DFT results

When the reaction Mo(cht)(CO)3 → Mo(cht)(CO)2* + CO (Mo(cht)(CO)3 = tricarbonyl(cycloheptatriene)molybdenum) at a full inhibitor layer of butylphosphonic acid (bound by BuPO3H2 + OH* → PC4H10O3* + H2O; 3.4 per nm²), less one molecule per cell, on amorphous SiO2 with 4.1 OH/nm² (1.45 nm² cell) is calculated with rev-vdW-DF2//r2SCAN+rVV10 (remark: not checked against measurements; a spectator ligand has slipped on or left its metal; from a constrained structure, not a true saddle; one patch of a glass that a learned potential made; the slab has a lower form), the transition-state energy (relative to the separated reactants) is 1.69 eV, the activation barrier (from the adsorbed state) is 2.27 eV and the shift of the transition-state energy by the inhibitor (inhibited less uninhibited surface, each at its best site) is 0.87 eV.

When the reaction [C2F3O2]* + MoCl5 → Cl* + [C2F3O2]MoCl4 at a full inhibitor layer of CF3COOH (bound by CF3COOH + NH2* → C2O2F3* + NH3; 3.4 per nm²) on amorphous Si3N4 with 4.3 NH2 and 4.3 NH per nm² (1.16 nm² cell) is calculated with rev-vdW-DF2//r2SCAN+rVV10 (remark: not checked against measurements; its edge-sharing tetrahedra may be unusually reactive; one patch of a glass that a learned potential made; the slab has a lower form), the transition-state energy (relative to the separated reactants) is 1.49 eV, the activation barrier (from the adsorbed state) is 1.99 eV, the reaction energy (from the separated reactants to the adsorbed products) is -0.09 eV and the reaction energy (from the separated reactants to the separated products) is 0.22 eV.

When the reaction RuCpEt(CO)2 → C9H9O2Ru* + H* (by C-H scission; RuCpEt(CO)2 = dicarbonyl(cyclopentadienyl)(ethyl)ruthenium) at a full inhibitor layer of bis(dimethylamino)dimethylsilane (bound by SiMe2(NMe2)2 → SiC6H17N2* + ½ H2; 1.9 per nm²) on Ru(0001) (clean surface) (1.57 nm² cell) is calculated with r2SCAN+rVV10 (remark: not checked against measurements; an unconfirmed saddle; the inhibitors move aside, over an unknown barrier), the transition-state energy (relative to the separated reactants) is 0.31 eV, the activation barrier (from the adsorbed state) is 0.96 eV and the shift of the transition-state energy by the inhibitor (inhibited less uninhibited surface, each at its best site) is 3.35 eV.